Simulation summary

[r²SCAN+rVV10] methyl-functionalized amorphous SiO₂ (model of SiOCH) with 2.8 Si-CH₃/nm² and 1.4 OH/nm², SiH2I2 adsorbed, 1.45 nm² cell (remark: one patch of a glass that a learned potential made; the slab may have a lower form): minimum interatomic distance between I of the adsorbed molecule and H of the substrate surface = 2.76 angstrom, total Bader charge of the adsorbed molecule = 0.07 e